DFT results

We ran DFT-HSE06 on Li on B's site in BN (space group F-43m) (remark: the host's gap may be too narrow) and found that its (+/0) defect level above the top of the valence band is 0.46 eV, its (+/0) defect level below the bottom of the conduction band is 5.33 eV, its (0/-) defect level above the top of the valence band is 1.00 eV, its (0/-) defect level below the bottom of the conduction band is 4.79 eV, its (-/2-) defect level above the top of the valence band is 1.71 eV and its (-/2-) defect level below the bottom of the conduction band is 4.08 eV.
When a Cu-for-Si substitution in sinoite (Si2N2O) (net spin moment: 4 μB for charge +1, 3 μB for charge 0) is calculated with HISS (remark: this method missed its lab check), the (+/0) defect level above the top of the valence band is 1.04 eV and the (+/0) defect level below the bottom of the conduction band is 6.39 eV.
When Sn on Al's site in MgAl2O4 spinel (space group Fd-3m) is calculated with DFT-HSE06 (remark: the host's gap may be too narrow; this method missed its lab check), the (+/-) defect level above the top of the valence band is 5.55 eV and the (+/-) defect level below the bottom of the conduction band is 1.63 eV.
When N on O's site in ZrSiO4 (space group I41/amd) (net spin 1 μB at charge +2 and 0 μB at charge +1, in a metastable form at charge +2) is calculated with HISS (remark: one charge is never the lowest (negative U); the same atoms are lower as another defect; this method missed its lab check), the (2+/+) defect level above the top of the valence band is 1.60 eV and the (2+/+) defect level below the bottom of the conduction band is 5.82 eV.
When a C vacancy defect complexed with a S-for-C substitution in 4H-SiC (space group P63mc) (global-minimum configuration found for each charge state) is calculated with DFT-r2SCAN (remark: not checked against measurements), the (2+/+) defect level above the top of the valence band is 1.14 eV, the pressure coefficient of ε(+2/+1) − E_V is -3 meV/GPa and the shift per unit pressure of the (+2/+1) trap depth measured from the conduction band edge, E_C − E_T is 6 meV/GPa.
We ran DD-RSH-CAM on a Bi-for-Ga substitution in zinc blende GaP (space group F-43m) (remark: spin-orbit coupling matters here, and is left out) and found that its (2+/+) defect level above the top of the valence band is 0.61 eV, its (2+/+) defect level below the bottom of the conduction band is 1.70 eV, its (+/0) defect level above the top of the valence band is 1.10 eV and its (+/0) defect level below the bottom of the conduction band is 1.21 eV.
When an adatom of Ga on free-standing monolayer 2H-MoTe2 is calculated with DFT-HSE06 (remark: the defect holds the carrier little better than the perfect sheet does; a charge is only barely stable; such values missed their lab check), the (0/-) defect level above the top of the valence band is 1.49 eV, the (0/-) defect level below the bottom of the conduction band is 0.08 eV and the ε(0/-1) vs. vacuum is -3.73 eV.
We ran DD-PBE0 on r2SCAN geometries on an excess Ni atom dissolved in P-doped SiO2 glass with P:Si of 1:8 (ensemble mean over amorphous models, lowest-energy site in each) (remark: not checked against measurements; the glass is a bond-switching model) and found that its (2+/+) defect level above the top of the valence band is 4.55 eV and its (+/-) defect level above the top of the valence band is 6.73 eV.
When Bi on Si's site next to C on Si's site in diamond cubic Si (space group Fd-3m) (in its lowest form at each charge) is calculated with DD-r2SCAN, the (0/-) defect level above the top of the valence band is 0.96 eV, the pressure coefficient of ε(0/-1) − E_V is -2 meV/GPa and the shift per unit pressure of the (0/-1) trap depth measured from the conduction band edge, E_C − E_T is -15 meV/GPa.
We ran DFT-HSE06 on Pb on Mo's site in free-standing monolayer 2H-MoS2 (remark: a charge is only barely stable; such values missed their lab check) and found that its (-/2-) defect level above the top of the valence band is 2.12 eV, its (-/2-) defect level below the bottom of the conduction band is 0.10 eV and its ε(-1/-2) vs. vacuum is -4.25 eV.
We ran DD-r2SCAN on H at an interstitial site complexed with a Ca-for-Ga substitution in wurtzite GaN (global-minimum configuration found for each charge state) (remark: not checked against measurements) and found that its (+/0) defect level above the top of the valence band is 0.33 eV, its pressure coefficient of ε(+1/0) − E_V is -6 meV/GPa and its shift per unit pressure of the (+1/0) trap depth measured from the conduction band edge, E_C − E_T is 43 meV/GPa.
We ran DFT-HSE06 on Ta at an interstitial site in monoclinic HfO2 (space group P21/c) (global-minimum configuration found for each charge state) (remark: not checked against measurements) and found that its (+/0) defect level above the top of the valence band is 4.63 eV, its pressure coefficient of ε(+1/0) − E_V is -5 meV/GPa and its shift per unit pressure of the (+1/0) trap depth measured from the conduction band edge, E_C − E_T is 5 meV/GPa.